Q: What does rev-vdW-DF2 give for Br2HPm (P63/mmc, no. 194)?
A: The volume per atom is 23.5 Å3/atom.

Q: What does r²SCAN+U+V (U and V by linear response) give for elpasolite-type F6FeK2Li (element: Fe)?
A: The maximum atomic moment m_max within r²SCAN+U+V is 4.03 μB.

Task: estimate the PBEsol+DMFT at 600 K with J = 0.38 eV and a fixed double counting result for orthorhombic MnP (Pnma) (j: 0.38, double counting: fixed, kelvin: 600).
Answer: magnetic-ion contribution to the states at the poorer edge of the DMFT gap (0 if there is no gap or a wide band sets it) 0.0 %

Q: What does DFT (r2SCAN) give for BaLuCuS3 (Cmcm)?
A: The theoretical minimum direct band gap is 1.55 eV.